First-principles data

SiNCl in Pca2$_{1}$, no. 29
functional: r2SCAN+rVV10
conduction-band effective mass: 0.78 mₑ

BaS2F10 in C2/c
functional: r2SCAN+rVV10
conduction-band effective mass: 6.20 mₑ

type-VIII clathrate Si
functional: r2SCAN
conduction-band effective mass: 0.93 mₑ
experimental value: Si (phase not stated): electron mass 0.19 m_e (lowest value of the anisotropic mass)

CsNaHfS$_{3}$ in Cmcm, no. 63
functional: r2SCAN+rVV10
conduction-band effective mass: 0.61 mₑ

CsTbS2 in R-3m
functional: r2SCAN+rVV10
conduction-band effective mass: 0.47 mₑ

Fr$_{6}$NiSi$_{2}$O$_{8}$ in P$\bar{1}$, no. 2
functional: r2SCAN+U
conduction-band effective mass: 1.20 mₑ

PrGdV$_{2}$O$_{8}$ in I$\bar{4}$m2, no. 119
functional: r2SCAN
conduction-band effective mass: 1.20 mₑ

Mo$_{5}$O$_{14}$ in P$\bar{1}$, no. 2
functional: r2SCAN+U
conduction-band effective mass: 1.50 mₑ

Rb$_{2}$KOsO$_{4}$ in I4/mmm, no. 139
functional: r2SCAN
conduction-band effective mass: 12.00 mₑ

ScCl$_{5}$ in P2/m, no. 10
functional: r2SCAN+rVV10
conduction-band effective mass: 1.30 mₑ

ZnP4 in P41212
functional: r2SCAN
conduction-band effective mass: 1.50 mₑ

C$_{4}$H$_{3}$Cl$_{2}$NS in P2$_{1}$/c, no. 14
functional: r2SCAN+rVV10
conduction-band effective mass: 2.10 mₑ

C$_{21}$H$_{15}$BrO in Cc, no. 9
functional: r2SCAN+rVV10
conduction-band effective mass: 6.70 mₑ

Sr3GaP3 in Pnma
functional: r2SCAN+rVV10
conduction-band effective mass: 0.38 mₑ

Sr2BeO3 in Cmce
functional: r2SCAN
conduction-band effective mass: 0.65 mₑ

TlPaOS$_{2}$ in P4/mmm, no. 123
functional: r2SCAN
conduction-band effective mass: 1.90 mₑ

Ba8As3PBr4 in R-3m
functional: r2SCAN+rVV10
conduction-band effective mass: 0.47 mₑ

LaBiSe3 in Cmcm
functional: r2SCAN+rVV10
conduction-band effective mass: 0.67 mₑ

Ba$_{5}$Sb$_{2}$OS in P4/mmm, no. 123
functional: r2SCAN+rVV10
conduction-band effective mass: 0.30 mₑ

MgCoO$_{3}$ in Pnma, no. 62
functional: r2SCAN+U
conduction-band effective mass: 1.10 mₑ

C$_{11}$H$_{9}$F$_{2}$N$_{5}$OS in P$\bar{1}$, no. 2
functional: r2SCAN+rVV10
conduction-band effective mass: 7.00 mₑ

Cu$_{2}$HgSiSe$_{2}$S$_{2}$ in Fmm2, no. 42
functional: r2SCAN
conduction-band effective mass: 0.17 mₑ

C$_{12}$H$_{16}$CdK$_{2}$N$_{12}$O$_{16}$ in C2/m, no. 12
functional: r2SCAN+rVV10
conduction-band effective mass: 3.40 mₑ

Rb$_{4}$YbI$_{6}$ in R$\bar{3}$c, no. 167
functional: r2SCAN+rVV10
conduction-band effective mass: 0.33 mₑ

PmRhH6 in R-3m
functional: r2SCAN
conduction-band effective mass: 0.52 mₑ

C$_{7}$H$_{4}$O$_{3}$S in P2$_{1}$/c, no. 14
functional: r2SCAN+rVV10
conduction-band effective mass: 4.70 mₑ

Fe6O7F5 in Pm
functional: r2SCAN+U
conduction-band effective mass: 1.30 mₑ

ordered ZnTe$_{0.8}$Se$_{0.2}$ in P3m1, no. 156
functional: r2SCAN+rVV10
conduction-band effective mass: 0.23 mₑ

Cu(IO$_{3}$)$_{2}$ in P2$_{1}$/m, no. 11
functional: r2SCAN+rVV10
conduction-band effective mass: 3.30 mₑ

Na3MnCr2O6 in C2/m
functional: r2SCAN+U
conduction-band effective mass: 15.00 mₑ

Y2NiTiO6 in P21/c
functional: r2SCAN+U
conduction-band effective mass: 4.00 mₑ

Cs$_{3}$RbAg$_{2}$F$_{9}$ in P$\bar{3}$m1, no. 164
functional: r2SCAN
conduction-band effective mass: 6.90 mₑ